DFT results

compound  symmetry  case  theory  remark  result
antipolar orthorhombic (Pbca) Hf0.5Zr0.5O2 with Ta on 6.25% of the cation sites and N on 3.12% of the anion sites  -  stress-free, one quasi-random Hf15Zr15Ta2O62N2 cell  HSE06 on r2SCAN+rVV10 geometries  not checked against measurements  HOMO offset relative to the polar orthorhombic Pca2_1 phase, with levels aligned at the anions -0.12 eV; conduction band edge relative to that of the polar Pca21 phase, with levels aligned at the anions -0.17 eV
cadmium telluride  F-43m  under (111)[1-10] shear, all other stress components relaxed  RPBE  -  Cauchy shear stress τ under 21% shear deformation 1.74 GPa; Cauchy shear stress τ under 24.5% shear deformation 1.92 GPa; Cauchy shear stress τ under 28% shear deformation 2.07 GPa; Cauchy shear stress τ under 31.5% shear deformation 2.18 GPa; Cauchy shear stress τ under 35% shear deformation 2.25 GPa; Cauchy shear stress τ under 38.5% shear deformation 2.29 GPa
Mo(110) with a terrace O density of 0.9 per nm²  -  etch step *MoO + *O → MoO2(g) (the Mo is an adatom, and takes O from the terrace), lateral cell area of 1.12 nm²  r2SCAN+rVV10  not checked against measurements; other bonds change too; the open-shell product is less sure  reaction energy to the separated products 6.63 eV; desorption energy of the gaseous reaction product 6.52 eV; desorption energy of the gaseous product from its lowest adsorbed form found 6.63 eV
amorphous SiO2 surface bearing 4.1 OH groups per nm²  -  reaction O-[C3H9Si]* + Si2Cl6 → O-Si(SiCl3)Cl2* + [C3H9Si]Cl at a full inhibitor layer of (dimethylamino)trimethylsilane (bound by SiMe3(NMe2) + H* → SiC3H9* + C2H7N; 2.8 per nm²), supercell area 1.45 nm², p_gas = 10 Pa  transition-state theory on optB88-vdW//r2SCAN+rVV10  not checked against measurements; an unconfirmed saddle; one patch of a glass that a learned potential made; the slab has a lower form; with estimated vibrations  k_B T² d ln k/dT for the reaction from the adsorbed state at 400 °C 2.05 eV; lg(k/s⁻¹) for the reaction starting from the adsorbed state, 400 °C -3.9; log10 of the rate constant of the reverse reaction in s⁻¹ at 400 °C -0.4; log10 of the fraction of impinging molecules that react at 400 °C -16.4
gaseous HfH(iPr)3⁺  -  doublet, rearranged, cation of: hydridotriisopropylhafnium  ωB97X-D3(BJ)  -  shortest Hf–H distance 1.852 Å; shortest Hf–C distance 2.157 Å
Mo(CO)2(N2)(g) dissociating to Mo(CO)2(g) and N2(g)  -  -  B2GP-PLYP-D3(BJ)//ωB97X-D3(BJ)  not checked against measurements; a ground state's spin is unsure  energy required to break the bond at T = 0 K 1.47 eV
amorphous gallium-zinc oxide (2:1 Ga:Zn)  -  Zn atom (bonded to 4 O; 3.20 Å from the defect) at an O vacancy holding one H (charge +1; as H on metal; the missing O was bonded to 2 Ga and 2 Zn; nearest metals Ga at 1.8 Å, Zn at 2.1 Å, Ga at 2.4 Å, Zn at 2.6 Å and Ga at 3.4 Å)  HSE06 on r2SCAN geometries  such values missed their lab check; a learned potential made the glass  nuclear quadrupole coupling constant C_Q of ⁶⁷Zn 33.3 MHz
LiNbO3  R3c  LiNbO3-type structure, in shear on (0001) along [2-1-10], other stresses relaxed  r2SCAN  -  deformation energy (14.8% strain in shear) 40.7 meV per atom; deformation energy (15.8% strain in shear) 44.8 meV per atom; deformation energy (17.5% strain in shear) 52.3 meV per atom
GaAs (F-43m) with Si on 6.25% of the Ga sites (1.4×10²¹ cm⁻³)  -  periodic array of neutral dopants, at the undoped r2SCAN lattice, no spin-orbit coupling  HSE06 on r2SCAN geometries  not checked against measurements  number of conduction-band electrons per donor 1; calculated host bandgap before doping 1.300 eV
β-gallium oxide  C2/m  manganese dopant on a gallium site, Ga sublattice position coordinated by 6 O atoms, mean separation 2.00 Å, total spin magnetization 4 μB (charge state 0), 5 μB (charge state -1)  HISS  -  ΔQ (0/-1) 2.33 amu^½ Å; maximum ionic displacement between the 0 and -1 charge states 0.22 Å
wurtzite AlN with Zr on 6.25% of the cation sites and compensating vacancies on 2.08% of the cation sites  -  (0001) film at 0% biaxial strain, one quasi-random Al44Zr3N48 cell  r2SCAN  not checked against measurements  low-frequency dielectric constant for E ⊥ c, clamped cell 8.37; static dielectric constant parallel to c at constant strain, ε_∥^S 11.71
T-phase (P4mm) BaTiO3 (001) layer between two grounded Ag (001) contacts  -  16 cation planes thick, ending in TiO2 below and BaO above, fcc Ag strained to fit the film, abrupt single-domain model, polarized toward the top interface, reached by spontaneous reversal from the opposite polarity, at the interface that the polarization points toward  r2SCAN+rVV10  not checked against measurements  film–electrode spacing, measured from the outermost cations to the first electrode plane 3.22 Å; first-layer buckling of the electrode 0.15 Å; Bader charge summed over the near half of the electrode, per interface area -1.40 e/nm²; average Bader charge of the film's outermost O atoms -1.25 e; z(outermost O) − z(outermost cations) in the film (z pointing outward) -0.14 Å
InP:Te (F-43m, N_Te = 6.1×10²⁰ cm⁻³, 3.12% of P sites)  -  regular array of uncharged dopant atoms, r2SCAN+rVV10-optimized cell of the undoped host, spin-orbit effects omitted  TASK on r2SCAN geometries  not checked against measurements  rigid-band Fermi level above the CBM of the pristine host at the same electron density 0.734 eV; rigid-band density of states at the Fermi level of the undoped host at the same electron concentration 4e+21 per eV per cm³
(110)-oriented nickel monoaluminide surface  Pm-3m  without surface reconstruction  r2SCAN+rVV10 on rescaled PBEsol geometries  not checked against measurements  E_surf 2.01 J m-2
F at an interstitial site in a-InGaZnO4  -  charge: -1, species: fluoride, F neighbors: Ga 1.93 Å, In 2.13 Å  r2SCAN  a learned potential made the glass  highest harmonic wavenumber of the defect with the host atoms frozen 395 1/cm; net Bader charge of that fluorine atom -0.77 e
hydroxylated monoclinic ZrO2(-111) with 4.5 bridging OH nm⁻²  -  MoCl5 adsorbed on a full inhibitor layer of acetic acid (bound by AcOH + OH* → C2H3O2* + H2O; 4.5 per nm²), less one molecule per cell,, lateral cell area: 1.33 nm²  HSE06-D3(BJ)//r2SCAN+rVV10  not checked against measurements  E_ads of the molecule (negative = bound) -1.20 eV
gas-phase dissociative electron attachment e⁻ + FeCp(CO)2 → Fe(CO)2⁻ + Cp  -  -  r2SCAN-D4//ωB97X-D3(BJ)  not checked against measurements; the double hybrid and the other functionals disagree; a ground state's spin is unsure  thermochemical threshold at 0 K 3.24 eV
(CN)_S in free-standing monolayer 2H-MoS2  -  -  HSE06  such sites, shapes and spins missed their lab check  total magnetic moment (spin only) in charge state +1 0.0 Bohr magnetons; total magnetic moment (spin only) in charge state 0 1 Bohr magnetons; total magnetic moment (spin only) in charge state -1 2 Bohr magnetons
W (110), bare  -  reaction [C7H5O]* + Mo(CO)6 → [C7H5O]Mo(CO)5* + CO at a full inhibitor layer of benzaldehyde (bound by benzaldehyde → C7H5O* + ½ H2; 2.0 per nm²), supercell area 1.48 nm², p_gas = 10 Pa  transition-state theory on rev-vdW-DF2//r2SCAN+rVV10  not checked against measurements; with estimated vibrations  log10(r_net / s⁻¹) per site at 150 °C, competing reactions neglected -14.0; log10(r_net / s⁻¹) per site at 250 °C, competing reactions neglected -11.9; log10(r_net / s⁻¹) per site at 350 °C, competing reactions neglected -10.3
bond scission of adsorbed CHNH2 that gives CNH2* and H* on ruthenium (10-11)  -  -  optB88-vdW//rev-vdW-DF2  not checked against measurements  reaction energy relative to isolated adsorbed species, without coadsorbate interactions -0.53 eV
In-Ga-Zn oxide (amorphous, 5:1:6 metal atomic ratio)  -  Zn atom (with a share of the trapped electrons; neighbours O at 1.91, 2.00 and 2.04 Å; nearest metal In at 2.65 Å; 2.9 Å from the defect) at interstitial H (charge -1; as a hydroxyl; nearest metals Zn at 2.5 Å, In at 2.6 Å, In at 2.6 Å, Ga at 2.7 Å and Zn at 2.9 Å)  r2SCAN  such values missed their lab check; a learned potential made the glass; it may ionize in a larger cell; metals trap two of the electrons, and in HSE06 such forms are almost never as stable as charge +1  nuclear quadrupole coupling constant C_Q of ⁶⁷Zn -16.6 MHz; η_Q 0.27
a free-standing (0001) film of 8 cation layers cut from α (corundum, R-3c) Al2O3  -  indexed on a 4.8 × 4.8 × 13.0 Å cell, with 2 HF taken up on each face per 20 Å² cell  r2SCAN+rVV10  not checked against measurements; sensitive to the arrangement of H  average nearest-neighbour bond length in cation plane 7 starting from the higher-vacuum-level face 1.901 Å; average nearest-neighbour bond length in cation plane 8 starting from the higher-vacuum-level face 1.827 Å
gallium arsenide  -  hydrogen at an interstitial site, most stable configuration of each charge state  HSE06  -  CTL (+1/-1) referenced to the valence band edge, cell volume changed hydrostatically by -1.5% 0.892 eV; CTL (+1/-1) referenced to the valence band edge, cell volume changed hydrostatically by +1.5% 0.959 eV; ε(+1/-1) − E_VBM at -2% (001) biaxial strain, lowest-energy orientation 0.798 eV; ε(+1/-1) − E_VBM at +2% (001) biaxial strain, lowest-energy orientation 0.843 eV; (+1/-1) charge transition level above the VBM at -1% strain under uniaxial stress along [110], most favorable defect orientation 0.859 eV; (+1/-1) charge transition level above the VBM at +1% strain under uniaxial stress along [110], most favorable defect orientation 0.912 eV
In-Ga-Zn oxide (amorphous, 2:1:1 metal atomic ratio)  -  O atom (bonded to 2 In and 1 Ga; 3.01 Å from the defect) at an O vacancy (charge 0; the missing O was bonded to 2 In and 2 Zn; nearest metals Zn at 1.6 Å, Zn at 1.9 Å, In at 2.1 Å, In at 2.5 Å and Ga at 3.4 Å)  r2SCAN  such values missed their lab check; a learned potential made the glass  ¹⁷O NMR quadrupolar coupling parameter C_Q 4.65 MHz; η_Q 0.45